First-principles data

1. W22N23 [No. 65]: r2SCAN volume 11.5 Å³/atom
2. yttrium(III) selenide [No. 15]: r²SCAN+rVV10 volume 28.5 Å³/atom
3. NiPd11Zn4 [No. 111]: r2SCAN volume 14.3 Å³/atom
4. Zr3NbC4 [No. 166]: r2SCAN volume 12.6 Å³/atom
5. PdHf8Ge4Te8 [R3m]: r2SCAN volume 26.4 Å³/atom
6. Zn3BeTe4 [P3m1]: r²SCAN+rVV10 volume 26.7 Å³/atom
7. MgZnSnO4 [No. 91]: r2SCAN volume 11.4 Å³/atom
8. KNa11Rh6F36 [No. 146]: r2SCAN volume 13.1 Å³/atom
9. BaFe2Al9 [No. 191]: r2SCAN volume 18.1 Å³/atom
10. NbCoGa5 [No. 123]: BEEF-vdW volume 16.0 Å³/atom
11. ScGaO3 [R3c]: r2SCAN volume 10.6 Å³/atom
12. Cs3B11CH2 [I4mm]: r²SCAN+rVV10 volume 13.2 Å³/atom